{"formula": "Zr2Nb4Al3C3", "sg": "C2/c", "xc": "DFT-r2SCAN", "mean atoms-in-molecules (AIM) charge on Zr [e]": 1.59, "mean atoms-in-molecules (AIM) charge on Nb [e]": 1.02, "mean atoms-in-molecules (AIM) charge on Al [e]": -0.51, "mean atoms-in-molecules (AIM) charge on C [e]": -1.91}
{"formula": "delta-GeS2", "xc": "r2SCAN+rVV10", "stiffness matrix element C11 [GPa]": 36.9, "stiffness matrix element C12 [GPa]": -3.5, "stiffness matrix element C13 [GPa]": 19.1, "stiffness matrix element C33 [GPa]": 36.1, "stiffness matrix element C44 [GPa]": 22.2, "stiffness matrix element C66 [GPa]": 8.8}
{"formula": "monoclinic Pu2Br3F", "sg": "C2/m", "xc": "r2SCAN+U", "volume [Å³/atom]": 28.9}
{"formula": "orthorhombic RhAu5Zn6 intermetallic", "sg": "Immm", "xc": "DFT-r2SCAN", "worst-axis ρ0λ [×10⁻¹⁶ Ω m²]": 12.3}
{"formula": "trigonal CoPt2Te6 (cobalt platinum telluride)", "sg": "P-31m", "xc": "r2SCAN+rVV10", "imaginary dielectric function ε2 (interband only) at 3 eV": 13, "imaginary dielectric function ε2 (interband only) at 5 eV": 6.6}
{"formula": "monoclinic YCoF7 (yttrium cobalt fluoride)", "sg": "P21/c", "xc": "DFT-HSE06", "max. abs. magnetic moment per Co atom (within atomic spheres) [Bohr magnetons]": 0.90}
{"formula": "orthorhombic Mn3CoRh2As3 (manganese cobalt rhodium arsenide)", "sg": "Amm2", "xc": "DFT-r2SCAN", "saturation magnetic polarisation Js [T]": 0.93, "spin polarisation P(EF) [%]": -5}
{"formula": "tetragonal BaYAu2 intermetallic", "sg": "P4/mmm", "xc": "DFT-r2SCAN", "volume [Å³/atom]": 27.0}
{"formula": "rhombohedral Sr2NiRuZn6 intermetallic", "sg": "R-3m", "xc": "DFT-r2SCAN", "volume [Å³/atom]": 20.2}
{"formula": "rhombohedral LiTlPb2Br6 (lithium thallium lead bromide)", "sg": "R3", "xc": "r2SCAN+rVV10", "effective hole mass parallel to the ab plane [m₀]": 0.80, "hole effective mass along the c axis [m₀]": 2.2}
{"formula": "rhombohedral CaCd3Cl8 (calcium cadmium chloride)", "sg": "R-3m", "xc": "r2SCAN+rVV10", "electron effective mass for density of states calculations [m₀]": 0.41, "conduction-band effective DOS at room temperature [per cm³]": 6.5e+18, "energy separation between the two lowest conduction bands [eV]": 0.74, "hole effective mass [m₀]": 2.8, "hole DOS mass mdh [m₀]": 12, "Nv at room temperature [per cm³]": 1e+21}
{"formula": "Li5CuO2S", "sg": "P4/mmm", "xc": "DFT-r2SCAN", "conduction-band effective mass [m₀]": 0.93}
{"formula": "monoclinic MgAu2F12 (magnesium gold fluoride)", "sg": "C2/c", "xc": "DFT-r2SCAN", "avg. Bader vol. (Mg) [Å3]": 4.7, "avg. Bader vol. (Au) [Å3]": 11.3, "avg. Bader vol. (F) [Å3]": 13.9}
{"formula": "cubic Ti7NbN8 (titanium niobium nitride)", "sg": "Fm-3m", "xc": "DFT-r2SCAN", "E_f [eV/atom]": -1.84}
{"formula": "Mn2SbAs", "sg": "P-6m2", "xc": "DFT-r2SCAN", "B0 [GPa]": 57}
{"formula": "tetragonal BaZnAsF", "sg": "P4/nmm", "xc": "DFT-r2SCAN", "5p-projected electron count per Ba site in the occupied bands": 6.0, "normalized first moment of the occupied Ba 5p projected density of states about the VBM [eV]": -13.12, "3d-projected electron count per Zn site in the occupied bands": 10, "normalized first moment of the occupied Zn 3d projected density of states about the VBM [eV]": -7.14, "4s-projected electron count per As site in the occupied bands": 1.8, "normalized first moment of the occupied As 4s projected density of states about the VBM [eV]": -10.41}
{"formula": "monoclinic SrLa5P6 (strontium lanthanum phosphide)", "sg": "C2/m", "xc": "r2SCAN+rVV10", "minimum La–P interatomic distance [Å]": 2.96, "minimum Sr–P interatomic distance [Å]": 3.10}
{"formula": "KNiPS4", "sg": "P42/mnm", "xc": "r2SCAN+rVV10 shifted to the HSE06 gap", "refractive index for 589 nm light polarised normal to the c axis": 2.15, "refractive index for 589 nm light polarised parallel to the c-axis": 1.95}
{"formula": "orthorhombic MgPd3O6 (magnesium palladium oxide)", "sg": "Cmmm", "xc": "DFT-r2SCAN", "K/G": 2.83, "longitudinal speed of sound [km/s]": 6.56, "transverse acoustic velocity [km/s]": 3.22, "average sound speed v_avg [km/s]": 3.61, "Debye temperature θD [K]": 484, "minimum phonon thermal conductivity [W m⁻¹ K⁻¹]": 1.5}
{"formula": "Ba2ThPuS6", "sg": "P21/c", "xc": "r2SCAN+rVV10", "minimum Pu–S interatomic distance [Å]": 2.66, "minimum Th–S interatomic distance [Å]": 2.75, "minimum Ba–S interatomic distance [Å]": 3.15}
{"formula": "monoclinic ScMg2Au6 intermetallic", "sg": "C2/c", "xc": "DFT-r2SCAN", "3d-projected electron count per Sc site in the occupied bands": 1.9, "centroid of the occupied Sc 3d PDOS (EF = 0) [eV]": -2.85, "5d-projected electron count per Au site in the occupied bands": 9.7, "centroid of the occupied Au 5d PDOS (EF = 0) [eV]": -4.91}
{"formula": "La2Pt3SnSi4", "sg": "P-4m2", "case": "119Sn Mössbauer spectrum", "xc": "DFT-r2SCAN", "isomer shift (IS) at the Sn site relative to CaSnO3 or SnO2 [mm/s]": 1.82, "Mössbauer quadrupole splitting of tin [mm/s]": 1.42, "Vzz(Sn) [×10²¹ V/m²]": -17.2, "ηQ(Sn)": 0.00}
{"formula": "triclinic CH6N6O5", "sg": "P-1", "xc": "r2SCAN+rVV10", "avg. Bader vol. (C) [Å3]": 4.3, "avg. Bader vol. (H) [Å3]": 2.3, "avg. Bader vol. (O) [Å3]": 14.3, "avg. Bader vol. (N) [Å3]": 10.4}
{"formula": "La2Au6Ga", "sg": "P-3m1", "xc": "DFT-r2SCAN", "ε1 at 633 nm": -9.6, "imaginary part of the dielectric function at 633 nm": 19}
{"formula": "Ca6Si6O17(OH)2 xonotlite", "sg": "P-1", "xc": "DFT-r2SCAN", "electron effective mass for density of states calculations [m₀]": 0.52, "conduction-band effective DOS at room temperature [per cm³]": 9.4e+18, "energy separation between the two lowest conduction bands [eV]": 1.42, "hole effective mass [m₀]": 3.5, "hole DOS mass mdh [m₀]": 6.7, "Nv at room temperature [per cm³]": 4.3e+20}
{"formula": "orthorhombic AmVO4 (americium vanadium oxide)", "sg": "Fddd", "xc": "DFT-HSE06", "calculated band gap [eV]": 3.08}
{"formula": "monoclinic CaWSbO6", "sg": "C2/c", "xc": "DFT-HSE06", "calculated band gap [eV]": 1.40}
{"formula": "tetragonal ordered Ba0.5Ca0.5Mg", "sg": "P4/mmm", "xc": "DFT-r2SCAN", "remark": "metallic, and in good metals electrons carry most of the heat", "K/G": 1.63, "longitudinal speed of sound [km/s]": 3.79, "transverse acoustic velocity [km/s]": 2.20, "average sound speed v_avg [km/s]": 2.44, "Debye temperature θD [K]": 220, "minimum phonon thermal conductivity [W m⁻¹ K⁻¹]": 0.42}
{"formula": "Fe2RuGa", "sg": "P4/mmm", "xc": "DFT-r2SCAN", "E_f [eV/atom]": -0.14}
{"formula": "monoclinic RbK2Na3Br6 (rubidium potassium sodium bromide)", "sg": "C2/m", "xc": "r2SCAN+SOC", "SOC-corrected r2SCAN band gap [eV]": 4.81}
{"formula": "hexagonal HfCuGe (hafnium copper germanide)", "sg": "P63/mmc", "xc": "DFT-r2SCAN", "average interband ε₂ between 800 and 2500 nm": 21}
{"formula": "hexagonal YNi2Ga3 intermetallic", "sg": "P6/mmm", "xc": "DFT-r2SCAN", "E_f [eV/atom]": -0.60}